Computed values

Within r2SCAN, gallium-doped ZrO₂ in the polar Pca2_1 phase, Ga on 6.25% of cation sites with compensating V_O on 1.56% of O sites (clamped to the polar phase's (001) plane at +1% biaxial strain, in its own lowest orientation, one quasi-random Zr30Ga2O63 cell) (remark: not checked against measurements) is found to have a shortest cell edge in the pseudocubic setting of 5.039 angstrom, a middle pseudocubic lattice parameter of 5.112 angstrom and a long-axis lattice parameter of the pseudocubic cell of 5.333 angstrom.
t-ZrO₂:Na (P42/nmc) with 6.25% Na on the cation sublattice and 4.69% charge-compensating V_O on the O sublattice (stress-free, one quasi-random Zr30Na2O61 cell) was studied in HSE06 (remark: not checked against measurements; the tetragonal cell is distorted, and is tetragonal only on average), where its shortest cell edge in the pseudocubic setting equals 5.097 angstrom, its middle pseudocubic lattice parameter equals 5.107 angstrom and its long-axis lattice parameter of the pseudocubic cell equals 5.158 angstrom.
Within r2SCAN+rVV10, monoclinic (P21/c) ZrO2 with Sn on 6.25% of the cation sites (clamped to the polar phase's (111) plane at -2% biaxial strain, in its own lowest orientation, one quasi-random Zr30Sn2O64 cell) (remark: not checked against measurements; the monoclinic phase is strongly distorted) is found to have a shortest cell edge in the pseudocubic setting of 5.061 angstrom, a middle pseudocubic lattice parameter of 5.166 angstrom and a long-axis lattice parameter of the pseudocubic cell of 5.363 angstrom.
Within LDA, tetragonal (P42/nmc) HfO2 with Mg on 3.12% of the cation sites and Ta on 6.25% of the cation sites (stress-free, one quasi-random Hf29Ta2MgO64 cell) (remark: not checked against measurements) is found to have a shortest cell edge in the pseudocubic setting of 5.000 angstrom, a middle pseudocubic lattice parameter of 5.003 angstrom and a long-axis lattice parameter of the pseudocubic cell of 5.110 angstrom.
Within r2SCAN, Mg-substituted Pbca Hf₀.₅Zr₀.₅O₂ (antipolar orthorhombic), Mg/(all cations) = 6.25%, compensating O vacancy site fraction = 3.12% (clamped to the polar phase's (111) plane at -2% biaxial strain, in its own lowest orientation, one quasi-random Hf15Zr15Mg2O62 cell) (remark: not checked against measurements) is found to have a shortest cell edge in the pseudocubic setting of 4.988 angstrom, a middle pseudocubic lattice parameter of 5.067 angstrom and a long-axis lattice parameter of the pseudocubic cell of 5.191 angstrom.